Computed values

With DFT (r2SCAN), we obtain for the Hf2CrN3(001) surface [I4/mmm, no. 139] (13.1 Å thick film) an average nearest-neighbor distance of 2.113 angstrom, a film thickness measured between the outermost atomic centers of 10.97 angstrom and a shortest interatomic distance of 2.016 angstrom.
With DFT (r2SCAN), we obtain for a freestanding sheet of SnAt2 [P6_3mc, no. 186] (2 monolayers) an IP of 5.5 eV.